Computed values

Li$_{22}$Cu$_4$O$_{13}$ (C2/m, No. 12) was studied in r2SCAN meta-GGA, where its compression modulus equals 88 GPa. Cr4SeS5 (C2) (transition: Curie) was studied in HSE06 fit to orders, Monte Carlo, where its Curie temperature T$_C$ from exchange parameters fitted to HSE06 energies of magnetic configurations equals 274 K. Within r2SCAN meta-GGA, Ba$_3$Sn$_2$As$_4$ (P2/m, No. 10) is found to have a crystallographic density D$_x$ of 5.27 g cm⁻³, a cohesive energy per atom of 3.65 eV/atom and a D(E$_F$) of 0.032 per eV per atom. Within r2SCAN+rVV10, Pb$_3$Se$_4$ (P2$_1$, No. 4) is found to have a crystallographic density D$_x$ of 7.74 g cm⁻³, a decomposition energy ΔE$_d$ (compound minus competing phases) of 17 meV per atom and a cohesive energy per atom of 3.43 eV/atom.